Calculated properties

clean Al(111) surface, surface Al atom (bonded to 9 Al, and to Ni of the adsorbate; 0.1 Å above the adsorbate-free surface's top heavy atom; one of 3 alike) beside the adsorbed product of the step Ni(CO)4 → Ni(CO)3* + CO*, coverage = 0.91/nm2 / r²SCAN+rVV10 (remark: the product may have lower forms) / shortest bond length Al-Al: 2.82 Å / longest bond length Al-Al: 2.89 Å / bond length Al-Ni (to the adsorbate): 2.64 Å